First-principles data

clean AlN(101̄0), N atom (in H3N2; bonded to 2 H and N, and to Al of the surface; donating an H bond to N) of the adsorbed product of the step N2H4 → NHNH2* + H* (N2H4 dissociates at a bond to H), surface coverage 1.08 nm⁻² | r2SCAN+rVV10 (remark: the product may have lower forms) | distance from N to its nearest bonded H neighbour 1.02 Å | longest N–H bond length 1.03 Å | bonded N–N distance 1.47 Å | distance from adsorbate N to the bonded surface Al atom 2.02 Å | length of the hydrogen bond donated to nitrogen, measured between H and the acceptor 2.26 Å | height above the topmost non-hydrogen atom of the adsorbate-free surface 1.7 Å
amorphous Si₂N₂O terminated with 1.7 NH₂, 3.4 OH and 3.4 NH per nm², surface N atom (bonded to 2 H and 2 Si; donating an H bond to N, donating an H bond to O, donating an H bond to S; 2.1 Å below the adsorbate-free surface's top heavy atom) beside reacted MeSO3H (split into CH3O3S (with no bond to the surface) and H (on N)), surface coverage 0.85 nm⁻² | r2SCAN+rVV10 (remark: one small patch, and a learned potential made the glass; the surface is metastable, as it has a lower form; other products may be lower) | distance from N to its nearest bonded H neighbour 1.03 Å | longest N–H bond length 1.07 Å | bond distance R(N–Si) 1.79 Å | length of the hydrogen bond donated to nitrogen, measured between H and the acceptor 2.13 Å | length of the hydrogen bond donated to sulfur, measured between H and the acceptor 2.65 Å | length of the hydrogen bond donated to oxygen, measured between H and the acceptor 1.59 Å